Calculated properties

crystal  space group  system  functional  remark  result
AlGaO$_{3}$  -  (100)-oriented film, ≈12-Å-thick layer with the outermost Al substituted by In, indices in the ordered crystal's lattice basis  PBE  -  mean distance to the nearest neighbour 1.885 Å; height between the outermost atoms 10.59 Å; distance from a replaced site to the nearest atom of the rest of the film 2.096 Å
In$_{3}$Se$_{2}$S  Cm, No. 8  ultrathin sheet, 2 monolayers  SevenNet-0+D3(BJ) (machine-learned potential)  -  cleavage energy 0.28 J/m2
ZrTiO4  C2/m  (100) surface, 10.3 Å film  PBEsol  doubtful: it includes the strain energy of another functional's geometry  surface energy 1.22 J/m2
Li2O  Fm-3m  (311) surface, 12.6 Å film  PBE  -  surface energy 1.42 J/m2
Al$_{2}$Ga$_{4}$As$_{5}$Sb  P3m1, No. 156  neutral native As interstitial, vs. pure elements, 36 atoms/cell  PBE  -  formation energy 1.99 eV
tantalum(III) nitride (10-10) surface  P-62m, No. 189  d$_{slab}$ = 6.0 Å  MACE-MPA-0 (machine-learned potential)  -  surface energy 2.62 J/m2
VTiO$_{4}$  Cmmm, No. 65  -  PBEsol  -  density of states within about 0.4 eV of the Fermi level 0.432 states/eV per atom; spin polarisation near the Fermi level 86.26 %; largest spin moment on one atom 0.916 μB
ordered PbS$_{0.5}$Se$_{0.5}$ (11-20) surface  R-3m, No. 166  d$_{slab}$ = 6.4 Å  PBEsol  doubtful: the cell's symmetry or starting geometry may have kept it from a lower structure  surface energy 0.62 J/m2